{"formula": "Ga3InO6", "sg": "R3, no. 146", "xc": "PET-MAD-S 1.6+D3(BJ) (machine-learned potential)", "E_mix (ref. Ga2O3 and In2O3, both R-3c) [meV per atom]": 20.32}
{"formula": "GaIn3O6", "sg": "R3, no. 146", "xc": "revPBE", "remark": "doubtful: it includes the strain energy of another functional's geometry", "E_mix (ref. Ga2O3 and In2O3, both R-3c) [meV per atom]": 20.19}